Calculated properties

| formula | case | theory | F height change z(6.85 fs) − z(0) [Å] | F height change z(15.34 fs) − z(0) [Å] | F height change z(26.68 fs) − z(0) [Å] | F height change z(39.22 fs) − z(0) [Å] | F height change z(58.15 fs) − z(0) [Å] |
|---|---|---|---|---|---|---|---|
| Si(111), with one Cl on each top Si atom, then modified (Cl replaced by F: 7.8 per nm²) | recoil ejection of F from the surface, kick along the outward normal to the F atom, which has 1 F-Si bond to the surface and is outermost, 1.15 nm² cell at 0 K, one trajectory after a recoil of 6.741 eV | r2SCAN molecular dynamics | 0.53 | 1.06 | 1.59 | 2.03 | 2.54 |